Simulation summary

formula	space group	case	method	remark	result
Cu2MoS4	P-42m	electrons	HSE06+SOC	-	Seebeck coefficient at 300 K and a carrier concentration of 1e+18 cm⁻³ -580 μV K⁻¹; Seebeck coefficient at 300 K and a carrier concentration of 1e+19 cm⁻³ -383 μV K⁻¹; Seebeck coefficient at 300 K and a carrier concentration of 1e+20 cm⁻³ -197 μV K⁻¹; Seebeck coefficient at 300 K and a carrier concentration of 1e+21 cm⁻³ -83 μV K⁻¹
Tb$_3$WB$_7$	#63	valence-band holes	r²SCAN+SOC	The undoped crystal's own electrons and holes change the coefficient by 10 μV/K or more up to 10²¹ per cm³ at 300 K, up to 10²¹ at 600 K and up to 10²¹ at 900 K, and the second set's often at heavier doping and lower temperature too. Those values, of which some even have their sign reversed, hang on the overlap, and on giving electrons and holes the same relaxation time. r2SCAN can close a real gap. In the DFT code and without spin-orbit coupling, HSE06 gives these bands no gap	Seebeck coefficient at 300 K and a carrier concentration of 1e+18 cm⁻³ -14 μV K⁻¹; Seebeck coefficient at 300 K and a carrier concentration of 1e+19 cm⁻³ -13 μV K⁻¹; Seebeck coefficient at 300 K and a carrier concentration of 1e+20 cm⁻³ -5 μV K⁻¹; Seebeck coefficient at 300 K and a carrier concentration of 1e+21 cm⁻³ 54 μV K⁻¹
SrAg$_2$SiSe$_2$S$_2$	#5	valence-band holes	HSE06+SOC	-	Seebeck coefficient at 300 K and a carrier concentration of 1e+18 cm⁻³ 375 μV K⁻¹; Seebeck coefficient at 300 K and a carrier concentration of 1e+19 cm⁻³ 187 μV K⁻¹; Seebeck coefficient at 300 K and a carrier concentration of 1e+20 cm⁻³ 57 μV K⁻¹
Bi$_{10}$O$_{12}$(SeO$_4$)$_3$	#5	valence-band holes	r²SCAN+SOC	The holes are so heavy that they may hop rather than move in bands, which the calculation assumes	Seebeck coefficient at 300 K and a carrier concentration of 1e+18 cm⁻³ 714 μV K⁻¹; Seebeck coefficient at 300 K and a carrier concentration of 1e+19 cm⁻³ 516 μV K⁻¹; Seebeck coefficient at 300 K and a carrier concentration of 1e+20 cm⁻³ 317 μV K⁻¹; Seebeck coefficient at 300 K and a carrier concentration of 1e+21 cm⁻³ 111 μV K⁻¹
KNaGeO$_3$	#33	valence-band holes	r²SCAN+SOC	The holes are so heavy that they may hop rather than move in bands, which the calculation assumes	Seebeck coefficient at 300 K and a carrier concentration of 1e+18 cm⁻³ 774 μV K⁻¹; Seebeck coefficient at 300 K and a carrier concentration of 1e+19 cm⁻³ 576 μV K⁻¹; Seebeck coefficient at 300 K and a carrier concentration of 1e+20 cm⁻³ 378 μV K⁻¹; Seebeck coefficient at 300 K and a carrier concentration of 1e+21 cm⁻³ 179 μV K⁻¹
BaGe6N8	Imm2	holes	r²SCAN+SOC	-	Seebeck coefficient at 300 K and a carrier concentration of 1e+18 cm⁻³ 677 μV K⁻¹; Seebeck coefficient at 300 K and a carrier concentration of 1e+19 cm⁻³ 479 μV K⁻¹; Seebeck coefficient at 300 K and a carrier concentration of 1e+20 cm⁻³ 286 μV K⁻¹; Seebeck coefficient at 300 K and a carrier concentration of 1e+21 cm⁻³ 120 μV K⁻¹
CaCu$_2$S$_2$	#164	valence-band holes	r²SCAN+SOC	-	Seebeck coefficient at 300 K and a carrier concentration of 1e+18 cm⁻³ 550 μV K⁻¹; Seebeck coefficient at 300 K and a carrier concentration of 1e+19 cm⁻³ 355 μV K⁻¹; Seebeck coefficient at 300 K and a carrier concentration of 1e+20 cm⁻³ 182 μV K⁻¹; Seebeck coefficient at 300 K and a carrier concentration of 1e+21 cm⁻³ 80 μV K⁻¹
YAgSeS	#4	valence-band holes	r²SCAN+SOC	-	Seebeck coefficient at 300 K and a carrier concentration of 1e+18 cm⁻³ 424 μV K⁻¹; Seebeck coefficient at 300 K and a carrier concentration of 1e+19 cm⁻³ 232 μV K⁻¹; Seebeck coefficient at 300 K and a carrier concentration of 1e+20 cm⁻³ 81 μV K⁻¹; Seebeck coefficient at 300 K and a carrier concentration of 1e+21 cm⁻³ 34 μV K⁻¹
La2Hf2O7	Cmc21	holes	r²SCAN+SOC	The holes are so heavy that they may hop rather than move in bands, which the calculation assumes	Seebeck coefficient at 300 K and a carrier concentration of 1e+18 cm⁻³ 711 μV K⁻¹; Seebeck coefficient at 300 K and a carrier concentration of 1e+19 cm⁻³ 513 μV K⁻¹; Seebeck coefficient at 300 K and a carrier concentration of 1e+20 cm⁻³ 317 μV K⁻¹; Seebeck coefficient at 300 K and a carrier concentration of 1e+21 cm⁻³ 144 μV K⁻¹
AgCuGa$_2$Te$_2$Se$_2$	#5	valence-band holes	HSE06+SOC	-	Seebeck coefficient at 300 K and a carrier concentration of 1e+18 cm⁻³ 400 μV K⁻¹; Seebeck coefficient at 300 K and a carrier concentration of 1e+19 cm⁻³ 222 μV K⁻¹; Seebeck coefficient at 300 K and a carrier concentration of 1e+20 cm⁻³ 102 μV K⁻¹; Seebeck coefficient at 300 K and a carrier concentration of 1e+21 cm⁻³ 46 μV K⁻¹
Y2ScIn3Te6	C2/m	electrons	r²SCAN+SOC	The undoped crystal's own electrons and holes change the coefficient by 10 μV/K or more up to 10²⁰ per cm³ at 300 K, up to 10²¹ at 600 K and up to 10²¹ at 900 K, and the second set's often at heavier doping and lower temperature too. Those values hang on the overlap, and on giving electrons and holes the same relaxation time. r2SCAN can close a real gap. HSE06 gives these bands no gap	Seebeck coefficient at 300 K and a carrier concentration of 1e+18 cm⁻³ -33 μV K⁻¹; Seebeck coefficient at 300 K and a carrier concentration of 1e+19 cm⁻³ -42 μV K⁻¹; Seebeck coefficient at 300 K and a carrier concentration of 1e+20 cm⁻³ -91 μV K⁻¹; Seebeck coefficient at 300 K and a carrier concentration of 1e+21 cm⁻³ -51 μV K⁻¹
irarsite (IrAsS)	#198	conduction electrons	r²SCAN+SOC	-	Seebeck coefficient at 300 K and a carrier concentration of 1e+18 cm⁻³ -433 μV K⁻¹; Seebeck coefficient at 300 K and a carrier concentration of 1e+19 cm⁻³ -240 μV K⁻¹; Seebeck coefficient at 300 K and a carrier concentration of 1e+20 cm⁻³ -89 μV K⁻¹; Seebeck coefficient at 300 K and a carrier concentration of 1e+21 cm⁻³ -75 μV K⁻¹
KCu$_2$NbS$_4$	#40	valence-band holes	HSE06+SOC	-	Seebeck coefficient at 300 K and a carrier concentration of 1e+18 cm⁻³ 620 μV K⁻¹; Seebeck coefficient at 300 K and a carrier concentration of 1e+19 cm⁻³ 423 μV K⁻¹; Seebeck coefficient at 300 K and a carrier concentration of 1e+20 cm⁻³ 235 μV K⁻¹; Seebeck coefficient at 300 K and a carrier concentration of 1e+21 cm⁻³ 90 μV K⁻¹
TlAlF$_4$	#15	valence-band holes	r²SCAN+SOC	-	Seebeck coefficient at 300 K and a carrier concentration of 1e+18 cm⁻³ 762 μV K⁻¹; Seebeck coefficient at 300 K and a carrier concentration of 1e+19 cm⁻³ 564 μV K⁻¹; Seebeck coefficient at 300 K and a carrier concentration of 1e+20 cm⁻³ 366 μV K⁻¹; Seebeck coefficient at 300 K and a carrier concentration of 1e+21 cm⁻³ 172 μV K⁻¹
orthorhombic AgTaO$_3$	-	valence-band holes	r²SCAN+SOC	-	Seebeck coefficient at 300 K and a carrier concentration of 1e+18 cm⁻³ 640 μV K⁻¹; Seebeck coefficient at 300 K and a carrier concentration of 1e+19 cm⁻³ 445 μV K⁻¹; Seebeck coefficient at 300 K and a carrier concentration of 1e+20 cm⁻³ 273 μV K⁻¹; Seebeck coefficient at 300 K and a carrier concentration of 1e+21 cm⁻³ 162 μV K⁻¹
CaGe$_2$O$_5$	#2	valence-band holes	HSE06+SOC	-	Seebeck coefficient at 300 K and a carrier concentration of 1e+18 cm⁻³ 713 μV K⁻¹; Seebeck coefficient at 300 K and a carrier concentration of 1e+19 cm⁻³ 514 μV K⁻¹; Seebeck coefficient at 300 K and a carrier concentration of 1e+20 cm⁻³ 318 μV K⁻¹; Seebeck coefficient at 300 K and a carrier concentration of 1e+21 cm⁻³ 136 μV K⁻¹
SrPtGeO$_5$	#15	valence-band holes	r²SCAN+SOC	The undoped crystal's own electrons and holes change the coefficient by 10 μV/K or more up to 10¹⁹ per cm³ at 600 K and up to 10²⁰ at 900 K, and the second set's often at heavier doping and lower temperature too. Those values, of which some even have their sign reversed, hang on the gap, and on giving electrons and holes the same relaxation time. r2SCAN usually makes a gap too narrow. HSE06 gives these bands a gap of 1.90 eV	Seebeck coefficient at 300 K and a carrier concentration of 1e+18 cm⁻³ 725 μV K⁻¹; Seebeck coefficient at 300 K and a carrier concentration of 1e+19 cm⁻³ 526 μV K⁻¹; Seebeck coefficient at 300 K and a carrier concentration of 1e+20 cm⁻³ 329 μV K⁻¹; Seebeck coefficient at 300 K and a carrier concentration of 1e+21 cm⁻³ 131 μV K⁻¹
NH6AsO4	I-42d	holes	HSE06+SOC	The holes are so heavy that they may hop rather than move in bands, which the calculation assumes	Seebeck coefficient at 300 K and a carrier concentration of 1e+18 cm⁻³ 799 μV K⁻¹; Seebeck coefficient at 300 K and a carrier concentration of 1e+19 cm⁻³ 601 μV K⁻¹; Seebeck coefficient at 300 K and a carrier concentration of 1e+20 cm⁻³ 403 μV K⁻¹; Seebeck coefficient at 300 K and a carrier concentration of 1e+21 cm⁻³ 210 μV K⁻¹
clinopyroxene CaMgGe$_2$O$_6$	-	conduction electrons	r²SCAN+SOC	-	Seebeck coefficient at 300 K and a carrier concentration of 1e+18 cm⁻³ -379 μV K⁻¹; Seebeck coefficient at 300 K and a carrier concentration of 1e+19 cm⁻³ -191 μV K⁻¹; Seebeck coefficient at 300 K and a carrier concentration of 1e+20 cm⁻³ -58 μV K⁻¹
MgCdTe$_2$	#122	valence-band holes	HSE06+SOC	-	Seebeck coefficient at 300 K and a carrier concentration of 1e+18 cm⁻³ 506 μV K⁻¹; Seebeck coefficient at 300 K and a carrier concentration of 1e+19 cm⁻³ 310 μV K⁻¹; Seebeck coefficient at 300 K and a carrier concentration of 1e+20 cm⁻³ 134 μV K⁻¹; Seebeck coefficient at 300 K and a carrier concentration of 1e+21 cm⁻³ 39 μV K⁻¹
InSiS$_3$	#12	valence-band holes	r²SCAN+SOC	-	Seebeck coefficient at 300 K and a carrier concentration of 1e+18 cm⁻³ 682 μV K⁻¹; Seebeck coefficient at 300 K and a carrier concentration of 1e+19 cm⁻³ 484 μV K⁻¹; Seebeck coefficient at 300 K and a carrier concentration of 1e+20 cm⁻³ 287 μV K⁻¹; Seebeck coefficient at 300 K and a carrier concentration of 1e+21 cm⁻³ 103 μV K⁻¹
TlHCO$_2$	#52	valence-band holes	r²SCAN+SOC	-	Seebeck coefficient at 300 K and a carrier concentration of 1e+18 cm⁻³ 585 μV K⁻¹; Seebeck coefficient at 300 K and a carrier concentration of 1e+19 cm⁻³ 388 μV K⁻¹; Seebeck coefficient at 300 K and a carrier concentration of 1e+20 cm⁻³ 195 μV K⁻¹; Seebeck coefficient at 300 K and a carrier concentration of 1e+21 cm⁻³ 51 μV K⁻¹
Ca$_4$ZnO$_5$	#79	conduction electrons	HSE06+SOC	-	Seebeck coefficient at 300 K and a carrier concentration of 1e+18 cm⁻³ -381 μV K⁻¹; Seebeck coefficient at 300 K and a carrier concentration of 1e+19 cm⁻³ -193 μV K⁻¹; Seebeck coefficient at 300 K and a carrier concentration of 1e+20 cm⁻³ -59 μV K⁻¹
Cs$_2$S$_2$O$_8$	#14	valence-band holes	r²SCAN+SOC	The holes are so heavy that they may hop rather than move in bands, which the calculation assumes	Seebeck coefficient at 300 K and a carrier concentration of 1e+18 cm⁻³ 802 μV K⁻¹; Seebeck coefficient at 300 K and a carrier concentration of 1e+19 cm⁻³ 603 μV K⁻¹; Seebeck coefficient at 300 K and a carrier concentration of 1e+20 cm⁻³ 404 μV K⁻¹; Seebeck coefficient at 300 K and a carrier concentration of 1e+21 cm⁻³ 201 μV K⁻¹
Cu$_2$BeSiTe$_4$	#121	valence-band holes	HSE06+SOC	-	Seebeck coefficient at 300 K and a carrier concentration of 1e+18 cm⁻³ 341 μV K⁻¹; Seebeck coefficient at 300 K and a carrier concentration of 1e+19 cm⁻³ 177 μV K⁻¹; Seebeck coefficient at 300 K and a carrier concentration of 1e+20 cm⁻³ 87 μV K⁻¹; Seebeck coefficient at 300 K and a carrier concentration of 1e+21 cm⁻³ 30 μV K⁻¹
In2TeS4	I4/m	electrons	r²SCAN+SOC	-	Seebeck coefficient at 300 K and a carrier concentration of 1e+18 cm⁻³ -465 μV K⁻¹; Seebeck coefficient at 300 K and a carrier concentration of 1e+19 cm⁻³ -271 μV K⁻¹; Seebeck coefficient at 300 K and a carrier concentration of 1e+20 cm⁻³ -106 μV K⁻¹; Seebeck coefficient at 300 K and a carrier concentration of 1e+21 cm⁻³ -23 μV K⁻¹
Sr$_7$Sn(BO$_3$)$_6$	#148	conduction electrons	r²SCAN+SOC	-	Seebeck coefficient at 300 K and a carrier concentration of 1e+18 cm⁻³ -436 μV K⁻¹; Seebeck coefficient at 300 K and a carrier concentration of 1e+19 cm⁻³ -243 μV K⁻¹; Seebeck coefficient at 300 K and a carrier concentration of 1e+20 cm⁻³ -87 μV K⁻¹; Seebeck coefficient at 300 K and a carrier concentration of 1e+21 cm⁻³ -17 μV K⁻¹
CaC2-type BaO$_2$	-	valence-band holes	r²SCAN+SOC	-	Seebeck coefficient at 300 K and a carrier concentration of 1e+18 cm⁻³ 726 μV K⁻¹; Seebeck coefficient at 300 K and a carrier concentration of 1e+19 cm⁻³ 529 μV K⁻¹; Seebeck coefficient at 300 K and a carrier concentration of 1e+20 cm⁻³ 334 μV K⁻¹; Seebeck coefficient at 300 K and a carrier concentration of 1e+21 cm⁻³ 163 μV K⁻¹
BaMg(CO$_3$)$_2$	#167	valence-band holes	HSE06+SOC	-	Seebeck coefficient at 300 K and a carrier concentration of 1e+18 cm⁻³ 624 μV K⁻¹; Seebeck coefficient at 300 K and a carrier concentration of 1e+19 cm⁻³ 426 μV K⁻¹; Seebeck coefficient at 300 K and a carrier concentration of 1e+20 cm⁻³ 234 μV K⁻¹; Seebeck coefficient at 300 K and a carrier concentration of 1e+21 cm⁻³ 80 μV K⁻¹
Sr2CuZn2P3	P63/mmc	holes	HSE06+SOC	-	Seebeck coefficient at 300 K and a carrier concentration of 1e+18 cm⁻³ 459 μV K⁻¹; Seebeck coefficient at 300 K and a carrier concentration of 1e+19 cm⁻³ 268 μV K⁻¹; Seebeck coefficient at 300 K and a carrier concentration of 1e+20 cm⁻³ 108 μV K⁻¹
delta-GeS2	I41/acd	electrons	HSE06	-	Seebeck coefficient at 300 K and a carrier concentration of 1e+18 cm⁻³ -482 μV K⁻¹; Seebeck coefficient at 300 K and a carrier concentration of 1e+19 cm⁻³ -288 μV K⁻¹; Seebeck coefficient at 300 K and a carrier concentration of 1e+20 cm⁻³ -124 μV K⁻¹; Seebeck coefficient at 300 K and a carrier concentration of 1e+21 cm⁻³ -63 μV K⁻¹
Pt3In7	Im-3m	holes	HSE06+SOC	-	Seebeck coefficient at 300 K and a carrier concentration of 1e+18 cm⁻³ 1 μV K⁻¹; Seebeck coefficient at 300 K and a carrier concentration of 1e+19 cm⁻³ 1 μV K⁻¹; Seebeck coefficient at 300 K and a carrier concentration of 1e+20 cm⁻³ 0 μV K⁻¹; Seebeck coefficient at 300 K and a carrier concentration of 1e+21 cm⁻³ -3 μV K⁻¹